Simulation summary

## La2Pt6Al (space group No. 164), (0001)-oriented surface
BEEF-vdW, on RPBE's structures results
adsorption energy ΔE_H calculated with the BEEF-vdW functional: 0.06 eV

## V4AlSnC2 (space group No. 187), (0001)-oriented surface
BEEF-vdW, on RPBE's structures results
adsorption energy ΔE_H calculated with the BEEF-vdW functional: -0.41 eV
adsorption energy ΔE_ads of OH calculated with the BEEF-vdW functional: -0.75 eV
ΔE_H* − ΔE_OH* (BEEF-vdW): 0.34 eV